Computed values

[r2SCAN meta-GGA] Σ29 (520)[001] symmetric tilt grain boundary in fcc Au: shortest Au-Au distance = 2.70 Å